Compound & Space group & Method & Remark & Formation energy from the elements [eV/atom] \\
\hline
Pb$_{3}$S$_{2}$I$_{2}$ & C2/m & r2SCAN & - & -0.8 \\
TiInSeS & R3m & BEEF-vdW & - & -0.9 \\
InCuSn & F$\bar{4}$3m & HSE06 & - & 0.0 \\
ScCuOS & P4/nmm & LDA & doubtful: it includes the strain energy of another functional's geometry & -2.1 \\
LaRu$_{2}$SiP & I4mm & PBEsol & - & -1.0 \\
WAlS$_{4}$ & Cmmm & PBEsol & - & -0.6 \\
ordered Hf$_{0.25}$Zr$_{0.75}$S$_{0.75}$Se$_{1.25}$ & P3m1 & r2SCAN+D3(BJ) & - & -1.7 \\
In2SnS & I-42d & LDA & - & -0.2 \\
Mg2HgZnS4 & R3m & PET-MAD-S 1.6 (machine-learned potential) & - & -1.1 \\
CsAgSiC & Ama2 & MACE-MPA-0 (machine-learned potential) & - & 0.7 \\
CoRuPd$_{4}$Al$_{6}$ & I4/mmm & MACE-MPA-0 (machine-learned potential) & - & -0.8 \\
MoRuAu & I4mm & LDA & - & 0.2 \\